First-principles data

tetragonal AlNi₉Fe₂ in No. 123 was studied in r2SCAN meta-GGA, where its mean Bader basin volume (Fe) equals 10.1 Å³, its mean Bader basin volume (Ni) equals 11.7 Å³ and its mean Bader basin volume (Al) equals 5.1 Å³.